First-principles data

bare (0001) face of ruthenium, reaction TiCl4 → TiCl3* + Cl* at a full inhibitor layer of acetic acid (bound by AcOH → C2H3O2* + ½ H2; 7.6 per nm²), supercell area of 1.57 nm²
functional: rev-vdW-DF2//r2SCAN+rVV10
remark: not checked against measurements; the adsorbed precursor is ionized, so this holds only at about one per cell; the inhibitors move aside, over an unknown barrier
activation barrier from the adsorbed state: 2.38 eV

TiCl4 adsorbed at the bare (100) facet of NiO, non-dissociative adsorption, θ = 0.73 nm⁻²
functional: HSE06-D3//r2SCAN+rVV10
remark: not checked against measurements; no Hubbard U
adsorption energy (negative if bound): -2.81 eV

alpha-quartz silicon(IV) oxide in P3_221, #154, missing oxygen atom, charge +2, atom: O with 3 Si at 1.77 to 1.81 Å, 1.8 Å from the defect
functional: HSE06 ΔSCF on r2SCAN geometries
remark: such values missed their lab check
EB(O 1s) − EB(O 1s, perfect crystal): 3.62 eV

neutral Kr atom interacting with a neutral In atom in vacuum, lowest-lying state found, unrestricted orbitals
functional: scalar-relativistic r2SCAN
S² expectation value at an internuclear distance of 0.7 Å: 3.76
S² expectation value at an internuclear distance of 0.8 Å: 0.77
S² expectation value at an internuclear distance of 0.9 Å: 0.76
S² expectation value at an internuclear distance of 1 Å: 0.76
S² expectation value at an internuclear distance of 1.1 Å: 0.76
S² expectation value at an internuclear distance of 1.2 Å: 0.76

exchange reaction TiCl4(g) + AlH3(g) → TiHCl3(g) + AlH2Cl(g)
functional: PW6B95-D3(BJ)//ωB97X-D3(BJ)
remark: not checked against measurements
enthalpy change of the reaction at 298 K: 9.9 kJ/mol

interstitial O in a stack of amorphous SiO2 between W(110) electrodes with 1.8 more O per nm², separation of 1.2 Å from the electrode's top atomic plane facing interface 1, areal concentration 8.8×10¹³ cm⁻²
functional: LAK
remark: one site in one model; unstable Bader basins
defect-induced gain in Bader electrons of the electrode: -1.13
oxygen Bader charge: -1.21 e

H-covered Si(110) surface, apart from the reacting sites, reaction SiH2Cl2(g) → SiHCl2* + H* (dissociative adsorption) at two bonded surface atoms (bare Si and bare Si), surface supercell of 1.25 nm²
functional: HSE06-D3(BJ)//r2SCAN+rVV10 with a CCSD(T) cluster correction
remark: r2SCAN+rVV10 missed its lab check on barriers
activation energy from the adsorbed state: 0.42 eV
apparent activation energy (TS relative to the separated reactants): 0.02 eV
reverse barrier: 2.50 eV
overall reaction barrier, maximum energy rise from any state to a subsequent state: 0.42 eV

amorphous Al2O3 surface with an OH density of 7.2 nm⁻², SiH3Cl adsorbed, supercell area of 1.11 nm²
functional: optB88-vdW//r2SCAN+rVV10
remark: not checked against measurements; includes a surface proton's move; one patch of a glass that a learned potential made; the slab has a lower form
energy change on adsorption of the intact molecule (negative if bound): -1.03 eV